First-principles data

With r2SCAN, we obtain for tetragonal IrAl₄Ge in I4₁/amd, #141 a color coordinate L* of 74, a colour parameter a* of -2, a b* of -4 and a CIELAB chroma of 4.

Calculations on monoclinic Na₂BiInO₄ in P2/m, #10 with HSE06 yield a calculated bandgap energy of 2.85 eV.

With r2SCAN, we obtain for trigonal YScCu₂Sn₂ in P3m1, #156 an unscreened intraband plasma energy of 1.99 eV, a minimum unscreened plasma energy over polarizations of 1.33 eV, a position of the lowest plasmon resonance of 13.73 eV, a solar absorptance αs (opaque) of 49 %, a luminous transmittance of a 10 nm thick film of 21 % and a hyperbolic bandwidth of 0.04 eV.

With r2SCAN, we obtain for Sc6Ni2Rh in Immm a density of states at the Fermi level of 0.85 per eV per atom.

Calculations on rhombohedral ordered Na₁.₅Li₁.₅VF₆ in R3̄c, #167 with r2SCAN+U yield an average QTAIM atomic volume of Na of 8.2 Å^3, an average QTAIM atomic volume of Li of 2.9 Å^3, an average QTAIM atomic volume of V of 7.7 Å^3 and an average QTAIM atomic volume of F of 15.4 Å^3.

With r2SCAN+U+rVV10, we obtain for CsMnScCl6 in P312 an ab-plane effective electron mass of 14 m₀.

Calculations on orthorhombic ScPdP in Pnma, #62 with r2SCAN (remark: metallic, and in good metals electrons carry most of the heat) yield a ratio of bulk modulus to shear modulus of 1.95, a P-wave velocity VP of 6.20 km s⁻¹, a transverse elastic wave velocity vt of 3.42 km s⁻¹, a Debye velocity of 3.81 km s⁻¹, a Debye temperature of 453 K and a theoretical minimum κL of 1.2 W/m·K.

With r2SCAN, we obtain for orthorhombic Ag₅Au in Cmmm, #65 a C44 of 45.4 GPa, a C55 of 44.5 GPa and a C66 of 41.5 GPa.

With r2SCAN, we obtain for Zr6TaIr5 in Cmmm a nearest-neighbour bond length d(Zr–Ir) of 2.84 Å and a nearest-neighbour bond length d(Zr–Ta) of 2.87 Å.

Calculations on orthorhombic Ti₂AlSn₃ in Amm2, #38 with r2SCAN yield an average interband ε₂ between 800 and 2500 nm of 28.

Calculations on orthorhombic La₂Sn₅ in Cmmm, #65 with r2SCAN yield an abs. cross section per particle volume (small sphere in water, 400–700 nm) of 15 μm²/μm³ and an abs. cross section per particle volume (small sphere in water, 700–1350 nm) of 3.7 μm²/μm³.

With r2SCAN, we obtain for triclinic K₂U₃Te₄O₁₈ in P1̄, #2 a C24 of -3.0 GPa, a C25 of -2.5 GPa, a C26 of 10.8 GPa, a C34 of -14.3 GPa, a C35 of -8.2 GPa and a C36 of -2.2 GPa.

With r2SCAN, we obtain for monoclinic YScNi in P2₁/m, #11 an average QTAIM atomic volume of Y of 18.3 Å^3, an average QTAIM atomic volume of Sc of 13.7 Å^3 and an average QTAIM atomic volume of Ni of 31.5 Å^3.

With r2SCAN+U, we obtain for orthorhombic CuNiF₅ in Immm, #71 a calculated bandgap energy of 1.46 eV.

With r2SCAN+rVV10, we obtain for orthorhombic In₃Te in Pmmn, #59 a plasma frequency of 4.59 eV, a vF,rms of 7.78 ×10⁵ m/s, a ρ0 × λ of 19.5 ×10⁻¹⁶ Ω m², a lowest Drude plasma frequency of 3.46 eV, a maximum Drude plasma frequency of 5.74 eV and a resistivity–mean free path product along the best axis of 13.1 ×10⁻¹⁶ Ω m².

With r2SCAN, we obtain for Cr2MnGaN in Pmm2 a modulus of rigidity of 61.9 GPa, a Young's modulus of 156 GPa, a Poisson's ratio σ of 0.26, a crystal density of 6.43 g/cm^3, a bulk modulus of 110 GPa and a universal anisotropic index of 0.51.